We ran r2SCAN meta-GGA on HfZr3Fe8 [R3m] and found that its enthalpy of formation is -0.21 eV/atom.
We ran r2SCAN meta-GGA on MgPt4Zn2Ge (magnesium platinum zinc germanide) [P4/mmm] and found that its enthalpy of formation is -0.59 eV/atom.